Computed values

A (010) slab of monoclinic In$_2$GaAs$_2$Sb (No. 8) (8.6 Å film) was studied in HSE06, where its theoretical band gap E$_g$ equals 1.56 eV.

A (001) film of CsI (about 12 Å thick) was studied in PBE+D3, where its VBM depth below vacuum equals 5.41 eV.

As measured, V2O5 (Pmmn) has a = 11.51, c = 4.37 Å (single crystal, on the paper's own axes). α-vanadia was studied in PBE+D3(BJ), where its unit-cell parameter a equals 3.551 Å, its lattice parameter b equals 11.64 Å and its lattice parameter c equals 4.356 Å.

Within CHGNet 0.3.0+D3(BJ) (machine-learned potential), a (0001) slab of corundum-type gallia (4.5 Å film) is found to have a γ$_{surf}$ of 0.90 J m-2.